Simulation summary

Q: What does HISS give for CaCo2SiSb in No. 107?
A: The calculated bandgap is 0.00 eV.